First-principles data

According to DFT-r2SCAN, Rb3Ni2F9 [P63/mmc] has a theoretical gap between occupied and unoccupied bands at the sampled k-points (may overestimate the band gap, reported as 0 below 0.1 eV) of 0.00 eV.

According to PBE+U, Eu2Y4FeCu [Pmc21] has a theoretical gap between occupied and unoccupied bands at the sampled k-points (may overestimate the band gap, reported as 0 below 0.1 eV) of 0.00 eV.

At the DFT-PBE level, Tb2Ni2Sn [P4/mbm] (remark: 4f levels left out) shows a theoretical gap between occupied and unoccupied bands at the sampled k-points (may overestimate the band gap, reported as 0 below 0.1 eV) of 0.00 eV.

At the DFT-r2SCAN level, Ba2LaCo3O7 [P1] shows a theoretical gap between occupied and unoccupied bands at the sampled k-points (may overestimate the band gap, reported as 0 below 0.1 eV) of 0.00 eV.

At the DFT-PBE level, NdCoB4 [Pbam] (remark: 4f levels left out) shows a theoretical gap between occupied and unoccupied bands at the sampled k-points (may overestimate the band gap, reported as 0 below 0.1 eV) of 0.00 eV.

At the DFT-r2SCAN level, Cd2CrAlO5 [Ima2] shows a theoretical gap between occupied and unoccupied bands at the sampled k-points (may overestimate the band gap, reported as 0 below 0.1 eV) of 0.32 eV.

According to PBE+U, EuCrSb3 [Pbcm] has a theoretical gap between occupied and unoccupied bands at the sampled k-points (may overestimate the band gap, reported as 0 below 0.1 eV) of 0.00 eV.

At the PBE+U level, Mn2FeF9 [C2/c] shows a theoretical gap between occupied and unoccupied bands at the sampled k-points (may overestimate the band gap, reported as 0 below 0.1 eV) of 1.70 eV.

At the PBE+U level, SbNi7O12 [Cm] shows a theoretical gap between occupied and unoccupied bands at the sampled k-points (may overestimate the band gap, reported as 0 below 0.1 eV) of 0.00 eV.

According to DFT-PBE, Tb6Ni6As17 [I-43m] (remark: 4f levels left out) has a theoretical gap between occupied and unoccupied bands at the sampled k-points (may overestimate the band gap, reported as 0 below 0.1 eV) of 0.00 eV.

According to PBE+U, Eu2AgGa7 [P-4m2] has a theoretical gap between occupied and unoccupied bands at the sampled k-points (may overestimate the band gap, reported as 0 below 0.1 eV) of 0.00 eV.

According to DFT-PBE, ScV2BSi [Cmcm] has a theoretical gap between occupied and unoccupied bands at the sampled k-points (may overestimate the band gap, reported as 0 below 0.1 eV) of 0.00 eV.

According to DFT-PBE, YCoNi2 [R3m] has a theoretical gap between occupied and unoccupied bands at the sampled k-points (may overestimate the band gap, reported as 0 below 0.1 eV) of 0.00 eV.

According to PBE+U, Sb6CrP2O16 [C2] has a theoretical gap between occupied and unoccupied bands at the sampled k-points (may overestimate the band gap, reported as 0 below 0.1 eV) of 0.00 eV.

At the DFT-r2SCAN level, Na3Li5MnO6 [Cmc21] shows a theoretical gap between occupied and unoccupied bands at the sampled k-points (may overestimate the band gap, reported as 0 below 0.1 eV) of 0.85 eV.